Simulation summary

Calculations on the reaction Mg(OH)2* → Mg vacancy + Mg(OH)2(g) at a top Mg atom (originally bonded to 5 F) on (110) MgF2 surface (A = 1.58 nm² per surface cell) with rev-vdW-DF2//r2SCAN+rVV10 (remark: not checked against measurements) yield an E_des(etch product) of 5.64 eV.
Calculations on the reaction Zr(SCH3)3* + F* → Zr vacancy + ZrF(SCH3)3(g) at a top Zr atom (originally bonded to 6 F; already out on the surface, 6.4 Å from its lattice site) on fluorinated monoclinic ZrO2(-111), with 18.0 F per nm² (in a rebuilt form of the surface, 1.33 nm² cell) with rev-vdW-DF2//r2SCAN+rVV10 (remark: not checked against measurements; a state may be metastable; includes a rearrangement of the surface; the surface has many rebuilt forms, and lower ones may exist; the surface is metastable, as it has a lower form) yield an E_des(etch product) of 3.02 eV.
Calculations on the reaction Al(CF3COO)* + 2 F* → AlF2(CF3COO)(g) at the added Al atom (originally bonded to 5 F) on defective α-AlF3(01-12) surface with one AlF3 added as an ad-unit (A = 1.92 nm² per surface cell) with r2SCAN+rVV10 (remark: not checked against measurements; a state may be metastable) yield an E_des(etch product) of 3.47 eV.
Calculations on the reaction Ga(PMe3)2* + 3 F* → Ga vacancy + GaF3(PMe3)2(g) at a top Ga atom (originally bonded to 5 F) on non-crystalline GaF3 (A = 1.39 nm² per surface cell) with rev-vdW-DF2//r2SCAN+rVV10 (remark: not checked against measurements; one site of one small amorphous model) yield an E_des(etch product) of 3.53 eV.
With HSE06-D3(BJ)//r2SCAN+rVV10, we obtain for the reaction In(tfac)2* + F* → In vacancy + InF(tfac)2(g) (tfac = trifluoroacetylacetonate) at a top In atom (originally bonded to 3 O and 3 F) on fluorinated bixbyite In2O3(111), with 3.4 F per nm² (1.78 nm² cell) (remark: not checked against measurements; a state may be metastable) an E_des(etch product) of 4.94 eV.
With RPBE//r2SCAN+rVV10, we obtain for the reaction ZrH3* + F* → Zr vacancy + ZrH3F(g) at a top Zr atom (originally bonded to 6 F) on β-ZrF4(-111) (1.80 nm² cell) (remark: not checked against measurements) an E_des(etch product) of 1.82 eV.
Calculations on the reaction GaCl3(THF)* + 3 H* (on O) → Ga vacancy holding 3 H + GaCl3(THF)(g) at a top Ga atom (originally bonded to 3 O) on clean (010) facet of β-Ga2O3 (A = 1.37 nm² per surface cell) with r2SCAN+rVV10 (remark: not checked against measurements; a state may be metastable; the surface is metastable, as it has a lower form) yield an E_des(etch product) of 3.10 eV.
Calculations on the reaction Al(SCH3)3* → Al vacancy + Al(SCH3)3(g) at a top Al atom (originally bonded to 3 O and 3 F) on fluorinated α-Al2O3(0001), with 15.3 F per nm² (1.37 nm² cell) with r2SCAN+rVV10 (remark: not checked against measurements) yield an E_des(etch product) of 1.40 eV.
With HSE06-D3(BJ)//r2SCAN+rVV10, we obtain for the reaction Hf(acac)3* + F* → Hf vacancy + HfF(acac)3(g) at a top Hf atom (originally bonded to 6 F) on amorphous HfOF2 (1.39 nm² cell) (remark: not checked against measurements; a state may be metastable; crowded by its periodic images; one site of one small amorphous model) an E_des(etch product) of 3.52 eV.
With rev-vdW-DF2//r2SCAN+rVV10, we obtain for the reaction ZnBr2* → ZnBr2(g) at the added Zn atom (originally bonded to 5 F) on (110) ZnF2 with one additional ZnF2 unit (A = 1.65 nm² per surface cell) (remark: not checked against measurements) an E_des(etch product) of 1.29 eV.
With rev-vdW-DF2//r2SCAN+rVV10, we obtain for the reaction CaI2* → Ca vacancy + CaI2(g) at a top Ca atom (originally bonded to 7 F) on CaF2(111) (1.52 nm² cell) (remark: not checked against measurements; a state may be metastable) an E_des(etch product) of 5.53 eV.
Calculations on the reaction Zr(N2H4)2* + 4 F* → ZrF4(N2H4)2(g) at the added Zr atom (originally bonded to 6 F) on β-phase ZrF4(100) with a single added ZrF4 unit (A = 1.54 nm² per surface cell) with ωB97M-V//r2SCAN+rVV10 (remark: not checked against measurements; a state may be metastable) yield an E_des(etch product) of 3.50 eV.
With r2SCAN+rVV10, we obtain for the reaction Mn(OCH3)2* → Mn vacancy + Mn(OCH3)2(g) at a top Mn atom (originally bonded to 5 Cl) on (10-14) MnCl2 surface (A = 1.58 nm² per surface cell) (remark: not checked against measurements) an E_des(etch product) of 3.61 eV.